Simulation summary

wolframite-type MnMoO4 (space group P2/c) | r²SCAN+U+rVV10 | net spin moment: 0.00 μ_B/atom